Simulation summary

- F impurity at an interstitial site in the Σ75 asymmetric GB of fcc Cu, θ = 52.2°, (3 -4 0)/(2 -11 10), site ranked 3 of 62 by stability with a machine-learned interatomic potential (1 = most stable), 1.04 solute atoms/nm²: DFT (PBEsol) (remark: not checked against measurements; may depend on the cell's size) solute energy relative to that at its most favourable site in bulk Cu (negative values indicate a segregation tendency) -1.07 eV